- HgZnSe2 (P3m1), -2% uniaxial strain along [0001]: DFT (PBEsol) mean transverse strain 0.654 %
- Ca3P2 (P-3m1), -2% uniaxial deformation along [11-20]: DFT (PBEsol) mean transverse strain 1.446 %
- Ga7P3Sb4 (R3m), +2% uniaxial deformation along [0001]: DFT (PBEsol) mean transverse strain -0.382 %
- CdZn3S2Se2 (P3m1), -1.2% uniaxial strain along [1-100]: DFT (PBE) mean transverse strain 0.360 %
- ScNi6AsP3 (P-6m2), -1.2% uniaxial strain along [0001]: DFT (PBE) mean transverse strain 0.382 %
- PdAuAg6 (P4/mmm), -3% uniaxial deformation along [001]: r2SCAN meta-GGA mean transverse strain 1.378 %
- TiCuAl2 (Imm2), +1.5% uniaxial deformation along [010]: DFT (PBE) (remark: doubtful) mean transverse strain -0.308 %
- Sc2O3 (R3m), +1.2% uniaxial deformation along [11-20]: DFT (PBEsol) mean transverse strain -0.476 %
- Pr2CN2O2 (P-3m1), +1.5% uniaxial strain along [11-20]: DFT (PBEsol) mean transverse strain -0.432 %
- Zr2SeTe3 (P3m1), +2.4% uniaxial deformation along [1-100]: rVV10 mean transverse strain -0.685 %
- LaYO3 (P3m1), -2.25% uniaxial deformation along [1-100]: DFT (PBE) mean transverse strain 1.209 %
- Mg2CdZnO4 (P4mm), -0.8% uniaxial deformation along [110]: DFT (PBEsol) mean transverse strain 0.294 %
- Ni2P (P-62m), -2.4% uniaxial deformation along [0001]: DFT (PBE) mean transverse strain 0.881 %
- In2Ga2AlAs5 (R3m), -2% uniaxial deformation along [1-100]: DFT (PBE) mean transverse strain 0.514 %
- Li2TaNbO6 (R3), -1% uniaxial deformation along [0001]: DFT (PBEsol) mean transverse strain 0.291 %
- Si3Ge2Sn (P3m1), -1% uniaxial deformation along [0001]: DFT (PBE) mean transverse strain 0.189 %